Calculated properties

[r2SCAN meta-GGA] HfTi2Pd4Sb4 (I-42m): high-frequency dielectric constant ε_∞ = 19.3, ionic dielectric constant = 3.60, optical index n = 4.39, birefringence = 0.016, sub-bandgap reflectance = 0.396, electronic polarizability α_e = 48.9 Å³ per formula unit
[HSE06 hybrid DFT] Bi1 Cr2 Ga1 S6 (No. 11): high-frequency dielectric constant ε_∞ = 7.92, optical index n = 2.81, birefringence = 0.278, sub-bandgap reflectance = 0.226, electronic polarizability α_e = 34.3 Å³ per formula unit
[HSE06 hybrid DFT] K2ZnCl4 (Pnma): high-frequency dielectric constant ε_∞ = 2.48, optical index n = 1.58, birefringence = 0.026, sub-bandgap reflectance = 0.050, electronic polarizability α_e = 15.2 Å³ per formula unit
[HSE06 hybrid DFT] K3Co2F7 (C2): high-frequency dielectric constant ε_∞ = 2.14, optical index n = 1.46, birefringence = 0.008, sub-bandgap reflectance = 0.035, electronic polarizability α_e = 11.5 Å³ per formula unit
[r2SCAN meta-GGA] H1 Mo1 Na1 O5 Zn1 (No. 62): high-frequency dielectric constant ε_∞ = 3.23, ionic dielectric constant = 7.02, optical index n = 1.80, birefringence = 0.075, sub-bandgap reflectance = 0.081, electronic polarizability α_e = 11.2 Å³ per formula unit
[HSE06 hybrid DFT] Y4Te2SeS4 (C2/m): high-frequency dielectric constant ε_∞ = 6.63, optical index n = 2.57, birefringence = 0.130, sub-bandgap reflectance = 0.194, electronic polarizability α_e = 45.4 Å³ per formula unit
[HSE06 hybrid DFT] CaGa2S4 (Cccm): high-frequency dielectric constant ε_∞ = 5.00, optical index n = 2.24, birefringence = 0.238, sub-bandgap reflectance = 0.146, electronic polarizability α_e = 21.2 Å³ per formula unit
[HSE06 hybrid DFT] CaRuO4 (Pbcn): high-frequency dielectric constant ε_∞ = 4.58, optical index n = 2.14, birefringence = 0.294, sub-bandgap reflectance = 0.132, electronic polarizability α_e = 10.3 Å³ per formula unit
[HSE06 hybrid DFT] Cs3CoBr5 (I4/mcm): high-frequency dielectric constant ε_∞ = 2.87, optical index n = 1.69, birefringence = 0.008, sub-bandgap reflectance = 0.066, electronic polarizability α_e = 31.1 Å³ per formula unit
[HSE06 hybrid DFT] Fe1 Gd3 O6 (No. 36): high-frequency dielectric constant ε_∞ = 4.08, optical index n = 2.02, birefringence = 0.047, sub-bandgap reflectance = 0.114, electronic polarizability α_e = 16.8 Å³ per formula unit
[r2SCAN meta-GGA] ZnTiNb2O8 (P2): high-frequency dielectric constant ε_∞ = 5.79, ionic dielectric constant = 95.3, optical index n = 2.41, birefringence = 0.242, sub-bandgap reflectance = 0.170, electronic polarizability α_e = 19.4 Å³ per formula unit
[HSE06 hybrid DFT] SrTiGe2O7 (C2): high-frequency dielectric constant ε_∞ = 3.68, optical index n = 1.92, birefringence = 0.044, sub-bandgap reflectance = 0.099, electronic polarizability α_e = 15.9 Å³ per formula unit
[HSE06 hybrid DFT] Ba2 Fe4 O11 Sm2 (No. 65): high-frequency dielectric constant ε_∞ = 5.11, optical index n = 2.26, birefringence = 0.050, sub-bandgap reflectance = 0.149, electronic polarizability α_e = 33.1 Å³ per formula unit
[HSE06 hybrid DFT] thortveitite-type In2Ge2O7: high-frequency dielectric constant ε_∞ = 3.40, optical index n = 1.84, birefringence = 0.056, sub-bandgap reflectance = 0.088, electronic polarizability α_e = 15.1 Å³ per formula unit
[r2SCAN meta-GGA] SrZn2O3 (Immm): high-frequency dielectric constant ε_∞ = 4.14, ionic dielectric constant = 17.3, optical index n = 2.04, birefringence = 0.041, sub-bandgap reflectance = 0.116, electronic polarizability α_e = 9.02 Å³ per formula unit
[r2SCAN meta-GGA] AgMoO3F (P21/m): high-frequency dielectric constant ε_∞ = 4.89, ionic dielectric constant = 10.7, optical index n = 2.21, birefringence = 0.391, sub-bandgap reflectance = 0.142, electronic polarizability α_e = 11.4 Å³ per formula unit